Calculated properties

At the hybrid DFT (HSE06) level, interstitial Pt in MgAl2O4 spinel (Fd-3m) shows a d_min(Pt–O), q = +2 of 1.89 Å, a d_min(Pt–O), q = +1 of 1.87 Å and a d_min(Pt–O), q = 0 of 1.90 Å.

At the r2SCAN+rVV10 + harmonic transition-state theory on rescaled r2SCAN geometries and vibrations level, interstitial Cl (Cl_i) diffusion in Ti (P63/mmc) (fast-diffusion direction, which lies in the (001) plane, HCl/H2 atmosphere at 1 bar per gas, dilute-limit model excluding compound formation) (remark: not checked against measurements) shows a log₁₀[Φ/(atoms m⁻¹ s⁻¹)] at 100 °C of -1.8, a log₁₀[Φ/(atoms m⁻¹ s⁻¹)] at 400 °C of 6.5 and a log₁₀[Φ/(atoms m⁻¹ s⁻¹)] at 800 °C of 10.5.

At the r2SCAN+rVV10 level, the band of the O-H stretch of weakly hydrogen-bonded OH bonded to Si (the higher in wavenumber of 2 such; 2 modes per cell) at the reacting site before the step O-SiMe3* + SiCl4 → O-SiCl3* + SiMe3Cl (earlier: SiMe3(NMe2) binds at O-H and loses NMe2 as HNMe2) on hydroxylated (101) face of α-cristobalite SiO2 with 4.9 OH nm⁻² present as single silanols (computational cell 1.6 nm² in area) shows a d_avg of the bonds involved in the stretching mode of 0.965 Å, a longitudinal Cartesian force constant between the bonded atoms of 48.6 eV/Å² and a H···O H-bond distance of 2.42 Å.

According to hybrid DFT (HSE06), N_O-N_O in alpha-quartz GeO2 (P3121) (ground-state configuration in each charge state) (remark: not checked against measurements) has a (+/0) CTL above the VBM of 3.13 eV, a linear pressure coefficient of ε(+1/0) − E_VBM of 23 meV/GPa and a pressure coefficient of E_C − ε(+1/0) of 33 meV/GPa.

At the DFT (r2SCAN) level, an O atom (bonded to 1 In and 3 Zn; 3.10 Å from the defect) at an O vacancy holding one H (charge -1; as H on metal; the missing O was bonded to 2 In and 2 Zn; nearest metals Zn at 1.9 Å, In at 2.1 Å, Zn at 2.4 Å, In at 2.5 Å and Zn at 2.9 Å) in amorphous In-Zn-O with In:Zn = 1:2 (remark: not checked against measurements; a learned potential made the glass; it may ionize in a larger cell; metals trap two of the electrons, and in HSE06 such forms are almost never as stable as charge +1; includes a lasting rearrangement of the glass; without the cell's charged background, about 0.2 eV higher per unit of positive charge; with the core hole its sign may differ) shows an initial-state oxygen 1s core-electron binding energy minus its mean value in the film without defects of 0.23 eV and an initial-state O 1s core-level shift (CLS) from the same atom's binding energy in the pristine structure of -0.04 eV.

According to TASK, an H interstitial near the HfO2/GaN(0001) interface (0.1 Å into GaN from interface 2, N face (000-1) of GaN against HfO2, bonded to 1 N at charge +1 and to 3 Hf at charge -1) (remark: one site in one model; a metastable level in HSE06; includes a wider rearrangement of the stack; the H stays a proton, with its electrons on the stack's own atoms; not converged with the cell's size; the same calculation in HSE06 missed its lab check) has a 0/-1 CTL relative to the GaN VBM of 1.14 eV.

According to r2SCAN on r2SCAN+rVV10 geometries, a C atom (bonded to 3 H and C; one of 2 alike) of intact adsorbed iPrOH on bare GaAs(110) (coverage 0.74 per nm²) has a Bader effective charge of carbon in the ground state of 0.03 e, a Bader charge on core-ionised C, counting the hole's positive charge of -1.15 e, a Bader electrons gained by the adsorbate upon core-hole creation (overestimates the charge transfer) of 0.11 and an initial-state ΔBE(C 1s) range across like atoms (max − min) of 0.09 eV.

At the PBEsol ΔSCF on r2SCAN+rVV10 geometries level, a Cl atom (bonded to Ti; one of 2 alike) of intact adsorbed TiCl4 on bare monoclinic HfO2(001) (coverage 0.95 per nm²) (remark: its lab check passed, but had no case like this; the surface is metastable, as it has a lower form; at best metastable, as a reacted form is lower) shows a BE(Cl 2p3/2) relative to E_vac of the surface prior to adsorption (single-line experimental calibration) of 204.43 eV.

At the PW6B95-D3(BJ)//ωB97X-D3(BJ) level, the gas-phase protolysis Ta(CH3)Cl2F2 + HF → TaCl2F3 + CH4 (remark: the same calculation in ωB97M-V missed its lab check on activation energies) shows a ΔH‡(298 K) relative to separated reactants on the singlet surface of 12.5 kJ/mol.

According to PBEsol on HSE06 geometries, an O vacancy (charge +1; spin moment 1 μB; 0.6 Å into the amorphous SiO2 from the interface; nearest its centre are Si at 1.5 Å, Si at 1.6 Å and O at 2.2 Å) in a stack of heterostructure of SiO2 on 4H-SiC with (11-20) substrate orientation (remark: atoms' shifts narrowly missed their lab check; one small model of the interface) has an initial-state Si 2p XPS shift produced by the defect at a single atomic site 3.4 Å from its center of 0.47 eV, an initial-state O 1s XPS shift produced by the defect at a single atomic site 3.5 Å from its center of 0.45 eV, an initial-state contribution to the defect-induced Si 2p binding-energy shift ΔE_B of an individual atom 3.6 Å from the defect center (algebraically lower of 2 distinct shifts at that distance) of 0.45 eV and a defect-induced chemical shift of the silicon 2p binding energy (initial state, one atom, higher-valued of 2 environments at 3.6 Å from the defect centre) of 0.55 eV.

According to r2SCAN+rVV10 with HSE06 band edges, an Au_Bi center in rhombohedral Bi2Se3 (R-3m) (remark: spin-orbit coupling matters here, and is left out; less sure for a partly filled d or f shell; this method missed its lab check) has a (0/2-) CTL above the VBM of 0.26 eV and a (0/2-) CTL below the CBM of 0.55 eV.

At the r2SCAN ΔSCF level, Ga on Al's site next to Y on Al's site in α-Al2O3 (R-3c) (charge 0, atom: O with 2 Al at 1.83 to 1.85 Å, 1 Ga at 2.04 Å and 1 Y at 2.28 Å, 2.0 Å from the defect) (remark: such values missed their lab check) shows an O 1s BE shift vs. pristine crystal of -0.51 eV, an initial-state component of the oxygen 1s XPS chemical shift, referenced to the defect-free host of -0.23 eV and a core-hole screening component of the oxygen 1s XPS chemical shift vs. the defect-free crystal of -0.28 eV.

At the DFT (r2SCAN) level, a free-standing (11-20) slab, 0.43 nm thick, of Al3Ir (P63/mmc) (thickness of 2 atomic planes) shows a relaxed interlayer distance between layers 1 and 2 from the top of 2.058 Å.

According to HSE06 on r2SCAN geometries, an O atom (bonded to 1 In and 2 Ga at 1.85 to 2.14 Å) in amorphous 2:3:1 indium-gallium-zinc oxide (no defects, quench #7) (remark: such values missed their lab check; a learned potential made the glass) has a ¹⁷O quadrupolar coupling constant C_Q of 5.71 MHz.

At the r2SCAN ΔSCF on r2SCAN+rVV10 geometries level, a surface Sn atom (bonded to 5 O, and to S of the adsorbate; 1.9 Å below the adsorbate-free surface's top heavy atom) beside the adsorbed product of the step OH* + H2S → SH* + H2O on hydroxylated SnO2(110) surface of rutile carrying 4.7 terminal plus 4.7 bridging OH per nm² (adsorbate coverage of 0.78 per nm²) (remark: its lab check passed, but had no case like this; the product may have lower forms) shows a XPS chemical shift of Sn 3d5/2 from the substrate component of 0.08 eV, an initial-state Sn 3d5/2 chemical shift referenced to the substrate signal of 0.09 eV and a final-state component of the Sn 3d5/2 CLS (referenced to the substrate line) of -0.01 eV.

At the harmonic transition-state theory on rev-vdW-DF2 level, the elementary step Al(N(CH3)2)3(ads) → Al(N(CH3)2)2(ads) + N(CH3)2(ads) on F-precovered RuAl(100) (Al termination, 11.2 F nm⁻²) (slab area 1.61 × 10⁻¹⁴ cm² per cell) (remark: this method missed its lab check on clean surfaces' barriers; the barrier may be too high, as the path starts above the reactants' lowest state; the layer rearranges into a higher form than its reference, and a lower one may exist; the search may have missed a lower arrangement of the layer; any barrier to entering the layer is left out; may be too fast, as any rise to the separated fragments isn't counted) shows a log10 of the reactive sticking probability at 300 °C, assuming no blocking by the layer of 0.0.

According to LAK on r2SCAN geometries, an O atom (bonded to 1 In and 2 Ga; 3.08 Å from the defect) at an O vacancy holding two H (charge +2; as one H on metal and a hydroxyl; the missing O was bonded to 1 In, 1 Ga and 1 Zn; nearest metals Zn at 1.9 Å, Ga at 1.9 Å, In at 2.3 Å, Ga at 3.3 Å and In at 3.7 Å) in amorphous In-Ga-Zn oxide (In:Ga:Zn = 3:2:1) (remark: such values missed their lab check; a learned potential made the glass) has a ¹⁷O quadrupolar coupling constant C_Q of 4.84 MHz.

At the ωB97X-D3(BJ) level, the gas-phase ligand-exchange reaction SnCl4 + Ga(CH3)3 → Sn(CH3)Cl3 + Ga(CH3)2Cl shows a r_Sn–C (new bond in product 1) of 2.10 Å, a MBO of the newly formed Sn–C bond in product 1 of 1.08, a first product's Hirshfeld charge on tin of 0.56 e, a distance between the newly bonded Ga and Cl atoms in the second product of 2.17 Å, a Ga-Cl Mayer BO (bond formed, product 2) of 1.04 and a q_Hirshfeld(Ga) in product 2 of 0.53 e.

At the CCSD(T)//ωB97X-D3(BJ) level, the gas-phase silylation GeH4 + SiH2Cl2 → GeH3SiHCl2 + H2 (remark: not checked against measurements) shows an enthalpy of reaction at 298 K of 1.1 kJ/mol.

At the harmonic transition-state theory on RPBE//rev-vdW-DF2 level, the AlH3I* + Cu* → AlH2I* + CuH* step on Al/Cu-terminated η2-phase CuAl(001) in the b < c < a axis setting (remark: the saddle is only one stage's, and another may be higher; DFT didn't follow the whole path) shows a log10 k_fwd (s⁻¹ per site, unit coverages) at 200 °C of 6.5, a log10 k_fwd (s⁻¹ per site, unit coverages) at 300 °C of 7.7, a log10 k_fwd (s⁻¹ per site, unit coverages) at 400 °C of 8.6 and a log10 of the reverse rate coefficient in s⁻¹ per surface site at 300 °C, for unit coverages of the reacting species of 4.5.

According to r2SCAN on HSE06 geometries, Ge_Ga-Cd_Ga in wurtzite GaN (charge +1, spin 1/2, about C1 symmetry, nucleus: Ga with 4 N at 1.93 to 1.97 Å, 5.16 Å from the atom with the most spin) (remark: the isotropic part lacks core polarization; in a test radical the isotropic part was over 25% off the all-electron value) has a ⁶⁹Ga isotropic hyperfine coupling of -23.6 MHz and a ⁶⁹Ga anisotropic hyperfine parameter b (A∥ = a + 2b) of 2.76 MHz.

At the DFT (r2SCAN) level, Mn substituting for Ni at the (111) twin boundary in MnP-type NiSi (substituting for Ni 2.5 Å from the boundary plane, one solute atom per 1.14 nm²) (remark: not checked against measurements) shows a solute segregation energy, referenced to a substitutional site in bulk NiSi (negative values favour segregation) of -0.02 eV.

According to HSE06 on r2SCAN geometries, an O atom (bonded to 1 In and 2 Ga at 1.84 to 2.13 Å) in amorphous In-Ga-O with In:Ga = 1:2 (no defects, quench #3) (remark: such values missed their lab check; a learned potential made the glass) has a ¹⁷O quadrupolar coupling constant C_Q of 5.74 MHz.

According to r2SCAN+rVV10, the band of the Ga-O stretch of OH bonded to Ga (the higher in wavenumber of 2 such; one mode per cell) at the reacting site before the step O-H* + O-AlCl2* → (O)2AlCl* + HCl (earlier: AlCl3 monomer binds at O-H and loses Cl as HCl) on amorphous InGaZnO4 with 6.9 OH/nm² (computational cell 1.2 nm² in area) (remark: not checked against measurements; one small patch, and a learned potential made the glass; other bonds also changed, which the equation doesn't show) has a surface-normal component of the infrared intensity per cell of 11 km/mol.